1. an O dangling bond (backed by two Hf) with F in place of the O near the interface of amorphous HfO2 on monolayer WSe2, 1.1 Å into the amorphous HfO2 from interface 1: HSE06+D3(BJ) (remark: one site in one model; shallow levels aren't counted) stable charge across the gap of monolayer WSe2 0.00 e